[r2SCAN+rVV10] isolated Ru adatom on Cu(100) whose top layer contains Si at a fraction of 1/4 (remark: this method missed its lab check on metal adatoms; the adatom is metastable, as it's lower once it enters or rearranges the surface; functionals disagree on its spin; the added element's arrangement is assumed): adsorption energy relative to the free atom (negative = bound) = -4.369 eV